Formula, Case, Method, Remark, sum of Al atomic spin populations [electrons], sum of Ge atomic spin populations [electrons], sum of La atomic spin populations [electrons], sum of O atomic spin populations [electrons]
sapphire (aluminium oxide), "Ge substitutional on Al paired with a La substitutional on Al, q = 0, S = 1/2, approximately C1 symmetry", hybrid DFT (HSE06), this charge is never the stable one, 0.01, 0.40, 0.00, 0.58